Calculated properties

Compound; Symmetry; Case; Method; Remark; Result
Si3N4 (silicon nitride); P6_3/m; β-Si3N4-type structure, in shear on (10-10) along [-12-10], other stresses relaxed; r2SCAN meta-GGA; past the peak, where the crystal may have given way; strain energy (at 27.1% shear strain) 284.6 meV/atom
Si (silicon); Fd-3m; ordered alloy with Ge substituting for 1 of 16 Si atoms, neutral Si15Ge cell of symmetry F-43m, in shear on (111) along [11-2], other stresses relaxed; r2SCAN meta-GGA; -; "strain energy (at 35% shear strain) 293.3 meV/atom; strain energy (at 38.5% shear strain) 335.6 meV/atom; strain energy (at 42% shear strain) 378.0 meV/atom; strain energy (at 45.5% shear strain) 418.7 meV/atom"
PtAl2 (platinum dialuminide); Fm-3m; fluorite-type structure, in tension along [100], other stresses relaxed; r2SCAN meta-GGA; past the first instability in r2SCAN; "strain energy (at 25% tensile strain) 244.0 meV/atom; strain energy (at 27.5% tensile strain) 294.4 meV/atom; strain energy (at 30% tensile strain) 349.3 meV/atom; strain energy (at 32.5% tensile strain) 409.0 meV/atom; strain energy (at 35% tensile strain) 473.5 meV/atom; strain energy (at 37.5% tensile strain) 542.0 meV/atom"
Ge (germanium); Fd-3m; ordered alloy with B substituting for 1 of 16 Ge atoms, neutral Ge15B cell of symmetry F-43m, in tension along [111], other stresses relaxed; r2SCAN meta-GGA; -; "strain energy (at 1% tensile strain) 1.0 meV/atom; strain energy (at 2.5% tensile strain) 6.1 meV/atom; strain energy (at 5% tensile strain) 23.4 meV/atom; strain energy (at 7.5% tensile strain) 50.8 meV/atom; strain energy (at 10% tensile strain) 86.8 meV/atom; strain energy (at 12.5% tensile strain) 129.2 meV/atom"
SiC (silicon carbide); F-43m; in shear on (111) along [-1-12], other stresses relaxed; r2SCAN meta-GGA; -; "strain energy (at 33.2% shear strain) 679.0 meV/atom; strain energy (at 35% shear strain) 730.2 meV/atom"
Al (aluminum); Fm-3m; in uniaxial strain normal to (110), lateral lattice held; r2SCAN meta-GGA; past the first instability in r2SCAN; strain energy (at 36% tensile strain) 348.7 meV/atom
LiTaO3 (lithium tantalate); R3c; LiNbO3-type structure, in shear on (01-12) along [01-1-1], other stresses relaxed; r2SCAN meta-GGA; -; "strain energy (at 14.9% shear strain) 57.3 meV/atom; strain energy (at 15.8% shear strain) 63.6 meV/atom"
AlN (aluminum nitride); P6_3mc; ordered alloy with Ga substituting for 1 of 8 Al atoms, wurtzite structure, neutral Al7GaN8 cell of symmetry P3m1, in shear on (10-10) along [-12-10], other stresses relaxed; r2SCAN meta-GGA; -; "strain energy (at 21% shear strain) 164.4 meV/atom; strain energy (at 24.5% shear strain) 211.2 meV/atom; strain energy (at 26.2% shear strain) 234.3 meV/atom; strain energy (at 28% shear strain) 256.9 meV/atom"
Ga2O3 (gallium(III) oxide); C2/m; β-gallia-type structure, axes b < c < a, β = 104°, in biaxial tension in (010), equal strains in the plane, free along its normal; r2SCAN meta-GGA; -; "strain energy (at 0.8% biaxial strain) 1.4 meV/atom; strain energy (at 2% biaxial strain) 9.3 meV/atom; strain energy (at 4% biaxial strain) 36.7 meV/atom; strain energy (at 6% biaxial strain) 79.8 meV/atom"
Ta (tantalum metal); Im-3m; in shear on (112) along [-1-11], other stresses relaxed; r2SCAN meta-GGA; past the first instability in r2SCAN; "strain energy (at 17.5% shear strain) 79.7 meV/atom; strain energy (at 19.1% shear strain) 91.1 meV/atom; strain energy (at 21% shear strain) 104.5 meV/atom; strain energy (at 24.5% shear strain) 128.2 meV/atom"
GaAs (gallium(III) arsenide); F-43m; in hydrostatic tension; r2SCAN meta-GGA; -; "strain energy (at 12% mean linear strain) 438.6 meV/atom; strain energy (at 14% mean linear strain) 559.2 meV/atom; strain energy (at 16% mean linear strain) 684.7 meV/atom; strain energy (at 18% mean linear strain) 813.0 meV/atom"
GaN (gallium(III) nitride); P6_3mc; wurtzite structure, in shear on (0001) along [2-1-10], other stresses relaxed; r2SCAN meta-GGA; -; "strain energy (at 21% shear strain) 141.5 meV/atom; strain energy (at 24.5% shear strain) 187.4 meV/atom; strain energy (at 28% shear strain) 236.6 meV/atom; strain energy (at 31.5% shear strain) 287.6 meV/atom; strain energy (at 35% shear strain) 338.6 meV/atom"
NiSi (nickel monosilicide); Pnma; MnP-type structure, axes b < a < c, in compression along [010], other stresses relaxed; r2SCAN meta-GGA; -; "strain energy (at 0.8% compressive strain) 0.2 meV/atom; strain energy (at 2% compressive strain) 1.2 meV/atom; strain energy (at 3% compressive strain) 2.8 meV/atom; strain energy (at 4% compressive strain) 4.9 meV/atom; strain energy (at 4.5% compressive strain) 6.1 meV/atom; strain energy (at 5% compressive strain) 7.2 meV/atom"
Rh (rhodium metal); Fm-3m; in shear on (111) along [1-10], other stresses relaxed; r2SCAN meta-GGA; -; "strain energy (at 1.4% shear strain) 1.2 meV/atom; strain energy (at 3.5% shear strain) 7.5 meV/atom; strain energy (at 7% shear strain) 29.2 meV/atom; strain energy (at 10.5% shear strain) 62.6 meV/atom; strain energy (at 12.2% shear strain) 82.5 meV/atom; strain energy (at 14% shear strain) 103.3 meV/atom"
W (tungsten); Im-3m; in biaxial tension in (111), equal strains in the plane, free along its normal; r2SCAN meta-GGA; -; "strain energy (at 0.8% biaxial strain) 3.6 meV/atom; strain energy (at 2% biaxial strain) 22.0 meV/atom; strain energy (at 4% biaxial strain) 85.1 meV/atom; strain energy (at 6% biaxial strain) 186.1 meV/atom; strain energy (at 8% biaxial strain) 320.3 meV/atom; strain energy (at 10% biaxial strain) 482.5 meV/atom"
GaP (gallium(III) phosphide); F-43m; in tension along [110], other stresses relaxed; r2SCAN meta-GGA; -; "strain energy (at 1% tensile strain) 0.9 meV/atom; strain energy (at 2.5% tensile strain) 5.6 meV/atom; strain energy (at 5% tensile strain) 21.4 meV/atom; strain energy (at 7.5% tensile strain) 45.7 meV/atom; strain energy (at 10% tensile strain) 77.1 meV/atom; strain energy (at 12.5% tensile strain) 114.2 meV/atom"
Fe (iron); Im-3m; in tension along [100], other stresses relaxed; DFT (PBEsol); -; "strain energy (at 1% tensile strain) 0.7 meV/atom; strain energy (at 2.5% tensile strain) 4.2 meV/atom; strain energy (at 5% tensile strain) 15.2 meV/atom; strain energy (at 7.5% tensile strain) 31.0 meV/atom; strain energy (at 10% tensile strain) 49.9 meV/atom; strain energy (at 12.5% tensile strain) 71.2 meV/atom"
TiN (titanium mononitride); Fm-3m; in uniaxial strain normal to (111), lateral lattice held; r2SCAN meta-GGA; past the first instability in r2SCAN; "strain energy (at 15% tensile strain) 299.7 meV/atom; strain energy (at 18% tensile strain) 416.3 meV/atom; strain energy (at 21% tensile strain) 547.0 meV/atom; strain energy (at 24% tensile strain) 689.6 meV/atom; strain energy (at 27% tensile strain) 842.6 meV/atom; strain energy (at 30% tensile strain) 1004.2 meV/atom"
LiNbO3 (LN); R3c; LiNbO3-type structure, in uniaxial strain normal to (0001), lateral lattice held; r2SCAN meta-GGA; -; "strain energy (at 1.2% tensile strain) 1.0 meV/atom; strain energy (at 3% tensile strain) 6.6 meV/atom; strain energy (at 6% tensile strain) 25.6 meV/atom; strain energy (at 9% tensile strain) 55.2 meV/atom"
WSe2 (tungsten diselenide); P6_3/mmc; 2H polytype, in tension along [0001], other stresses relaxed; r²SCAN+rVV10; -; "strain energy (at 1% tensile strain) 0.3 meV/atom; strain energy (at 2.5% tensile strain) 1.6 meV/atom; strain energy (at 5% tensile strain) 5.4 meV/atom; strain energy (at 7.5% tensile strain) 10.3 meV/atom; strain energy (at 8.8% tensile strain) 13.0 meV/atom; strain energy (at 9.4% tensile strain) 14.4 meV/atom"
SiO2 (silicon dioxide); P3_121; α-quartz structure, in shear on (10-11) along [-12-10], other stresses relaxed; r2SCAN meta-GGA; the indices depend on the axes' setting, which may be turned 180° about c from the usual one; "strain energy (at 1.4% shear strain) 0.4 meV/atom; strain energy (at 3.5% shear strain) 2.8 meV/atom; strain energy (at 7% shear strain) 11.1 meV/atom; strain energy (at 10.5% shear strain) 24.9 meV/atom; strain energy (at 14% shear strain) 44.1 meV/atom; strain energy (at 17.5% shear strain) 68.8 meV/atom"
Al2O3 (aluminum oxide); R-3c; corundum-type structure, in compression along [10-10], other stresses relaxed; r2SCAN meta-GGA; -; "strain energy (at 12% compressive strain) 207.6 meV/atom; strain energy (at 14% compressive strain) 293.3 meV/atom; strain energy (at 16% compressive strain) 397.7 meV/atom; strain energy (at 18% compressive strain) 523.0 meV/atom"
WC; P-6m2; WC-type structure, in tension along [10-10], other stresses relaxed; r2SCAN meta-GGA; -; "strain energy (at 15% tensile strain) 371.7 meV/atom; strain energy (at 17.5% tensile strain) 482.4 meV/atom; strain energy (at 20% tensile strain) 599.3 meV/atom; strain energy (at 22.5% tensile strain) 719.5 meV/atom; strain energy (at 25% tensile strain) 839.8 meV/atom; strain energy (at 27.5% tensile strain) 957.0 meV/atom"
Ru (ruthenium metal); P6_3/mmc; in biaxial tension in (10-10), equal strains in the plane, free along its normal; r2SCAN meta-GGA; -; "strain energy (at 0.8% biaxial strain) 3.6 meV/atom; strain energy (at 2% biaxial strain) 22.2 meV/atom; strain energy (at 4% biaxial strain) 84.4 meV/atom"
C (carbon); Fd-3m; in shear on (001) along [110], other stresses relaxed; r2SCAN meta-GGA; past the first instability in r2SCAN; "strain energy (at 21% shear strain) 401.7 meV/atom; strain energy (at 21.5% shear strain) 415.6 meV/atom; strain energy (at 21.9% shear strain) 427.6 meV/atom; strain energy (at 22.3% shear strain) 441.0 meV/atom"
CoSi2 (cobalt disilicide); Fm-3m; fluorite-type structure, in tension along [221], other stresses relaxed; r2SCAN meta-GGA; -; strain energy (at 12.5% tensile strain) 103.1 meV/atom
HfO2; P21/c; baddeleyite structure, axes a < b < c, β = 100°, in compression along [010], other stresses relaxed; r2SCAN meta-GGA; past the first instability in r2SCAN; strain energy (at 10% compressive strain) 100.3 meV/atom
Ir (iridium); Fm-3m; in compression along [100], other stresses relaxed; r2SCAN meta-GGA; -; "strain energy (at 0.8% compressive strain) 1.4 meV/atom; strain energy (at 2% compressive strain) 8.9 meV/atom; strain energy (at 4% compressive strain) 36.8 meV/atom; strain energy (at 6% compressive strain) 84.2 meV/atom; strain energy (at 8% compressive strain) 150.9 meV/atom"
Mo (molybdenum); Im-3m; in uniaxial strain normal to (111), lateral lattice held; r2SCAN meta-GGA; past the first instability in r2SCAN; "strain energy (at 33% tensile strain) 1049.2 meV/atom; strain energy (at 36% tensile strain) 1182.5 meV/atom; strain energy (at 39% tensile strain) 1314.8 meV/atom; strain energy (at 42% tensile strain) 1446.6 meV/atom; strain energy (at 45% tensile strain) 1577.9 meV/atom; strain energy (at 48% tensile strain) 1708.8 meV/atom"